Formula	Space group	Functional	Remark	Result
LaAgSb2 (lanthanum silver antimonide)	P4/nmm	HSE06	-	V/N 27 A^3/atom
La-Pd-Al compound La2PdAl6	P-3m1	rSCAN	doubtful: it includes the strain energy of another functional's geometry	ΔH_f -0.6 eV per atom